Computed values

We ran rev-vdW-DF2 on a sheet of CoSnCl6 (R3) (2 layers) and found that its mean NN distance is 2.419 Å, its distance between the outermost atomic planes is 8.635 Å and its average layer-to-layer distance is 5.844 Å. We ran DFT (LDA) on Sn₅SiGe₆ (P31m, No. 157) and found that its cell volume per atom is 26.8 Å^3/atom. When ordered MgSi₀.₅Ge₀.₅O₃ (Cm, No. 8) is calculated with DFT-PBEsol, the static relative permittivity is 8.2. We ran DFT-PBEsol on a (001) slab of monoclinic hafnium(IV) oxide (P2₁/c, No. 14) (10.5 Å thick) and found that its ionization potential (IP) is 7.22 eV. When Ru₂Cu₃Al₅ (P4/mmm, No. 123) is calculated with DFT (LDA) (remark: doubtful), the electronic DOS in a window of about ±0.4 eV centered on the Fermi energy is 0.346 states/eV per atom. When SiGe2N4 (P21/m) is calculated with DFT-PBEsol, the mean Si–neighbor distance (4 nearest neighbors) is 1.749 Å. We ran LAK on a neutral Ti vacancy (next to 4 C and 2 N) in Ti2CN (P4/mmm) (32-atom cell) and found that its electronic DOS in a window of about ±0.4 eV centered on the Fermi energy is 0.247 states/eV per atom. Experiment gives ZnS (phase not stated) an ionisation energy of 7.5 eV. When a (112̄0) slab of 2H-zinc monosulfide (9.5 Å thick) is calculated with DFT-PBE, the ionization potential (IP) is 6.18 eV. We ran DFT-PBEsol on RuPd₂NiGe₂ (P4̄m2, No. 115) and found that its electronic DOS in a window of about ±0.2 eV centered on the Fermi energy is 0.790 states/eV per atom. We ran PET-OMat-S (machine-learned potential) on Fe2TeSe3 (Pm) and found that its enthalpy of formation is -0.29 eV per atom. We ran PBE+D3(BJ) on MoZrS₄ (P6̄m2, No. 187) and found that its lattice constant a is 3.336 Å and its cell parameter along the c axis is 12.03 Å. We ran DFT-PBE on a (001) slab of Ti₂NbN₃ (I4/mmm, No. 139) (6.4 Å thick) and found that its electronic DOS in a window of about ±0.2 eV centered on the Fermi energy is 0.340 states/eV per atom. When the Vac_Ru⁰ defect in ruthenium monoaluminide (RuAl) (R3̄m, No. 166) (+1% biaxial strain in the (111) plane, 32-atom supercell) is calculated with revPBE, the electronic DOS in a window of about ±0.4 eV centered on the Fermi energy is 0.724 states/eV per atom. We ran DFT-PBEsol on the (100) surface of CaCoNiAs2 (I-4m2) (8.0 Å film) and found that its surface energy σ is 1.13 J m⁻². We ran PET-OMat-S (machine-learned potential) on the Nᵢ⁰ defect in beta-trigermanium tetranitride (P6₃/m, No. 176) (28-atom supercell, Ge-rich conditions) and found that its formation energy is 4.75 eV. We ran r²SCAN+SOC on ScSbGa₂YN₅ (Imm2, No. 44) and found that its electronic DOS in a window of about ±0.4 eV centered on the Fermi energy is 0.166 states/eV per atom. We ran DFT-PBEsol on a (112̄0) slab of wurtzite aluminum monophosphide (P6₃mc, No. 186) (5.8 Å thick) and found that its surface energy σ is 0.97 J m⁻². When a (010) slab of LaCu₂InO₄ (C2/m, No. 12) (9.1 Å thick) is calculated with DFT-PBE, the mean NN distance is 1.931 Å, the distance between the top and bottom atomic planes of the slab is 7.343 Å and the shortest interatomic distance is 1.811 Å. When a (100) slab of BiNbTe₄ (Pmn2₁, No. 31) (7.6 Å thick) is calculated with DFT-PBE (remark: doubtful: it includes the strain energy of another functional's geometry), the surface energy σ is 0.16 J m⁻². When a (110) slab of Pb₃S₂Se (I4/mmm, No. 139) (9.0 Å thick) is calculated with DFT-PBEsol, the ionization potential (IP) is 4.40 eV. We ran DFT-PBE on a (100) slab of ordered In₀.₅Ga₀.₅Sb (Pmn2₁, No. 31) (6.7 Å thick) and found that its EA is 4.32 eV. When the Vac_Cl⁰ defect in Ni₃PSn₂Cl (R3m, No. 160) (28-atom host supercell, chemical potentials taken from the elemental phases) is calculated with DFT-PBEsol (remark: doubtful: it includes the strain energy of another functional's geometry), the formation energy is 2.14 eV. When HfZrO4 (P-4m2) is calculated with DFT-PBE, the lattice constant a is 3.605 Å and the cell parameter along the c axis is 5.255 Å. We ran DFT-PBEsol on GeSiO4 (I41md) and found that its cell volume per atom is 8.6 Å^3/atom. We ran PBE+rVV10L on the (100) surface of MnP-type PtGe (Pnma) (8.7 Å film) (remark: doubtful: it includes the strain energy of another functional's geometry) and found that its surface energy σ is 1.59 J m⁻². We ran DFT-PBE on the (11-20) surface of NiPt (R-3m) (9.4 Å film) (remark: doubtful: it includes the strain energy of another functional's geometry) and found that its surface energy σ is 2.24 J m⁻². In experiments on YAlO3 (perovskite, Pnma), the formation enthalpy is -1813.4 kJ/mol (298 K). When yttrium monoaluminate (YAlO₃) (R3̄, No. 148) is calculated with DFT (LDA) (remark: doubtful: it includes the strain energy of another functional's geometry), the enthalpy of formation is -3.56 eV per atom. We ran DFT-PBEsol on a (110) slab of Heusler LiAg₂Sn (6.9 Å thick) and found that its E_vac − EF is 4.27 eV. We ran r²SCAN+rVV10 on La₂YSe₃ (Immm, No. 71) and found that its electronic DOS in a window of about ±0.4 eV centered on the Fermi energy is 0.525 states/eV per atom. When a (010) slab of CoAuC₂Se₂ (Pc, No. 7) (16.9 Å thick) is calculated with r²SCAN+rVV10 (remark: doubtful), the E_vac − EF is 5.04 eV. When the (10-10) surface of RuNi (R-3m) (3.8 Å film) is calculated with DFT-PBE, the E_vac − EF is 4.71 eV. We ran PET-OMat-S (machine-learned potential) on HfIrSi₂ (Pmn2₁, No. 31) and found that its bulk modulus K is 175 GPa.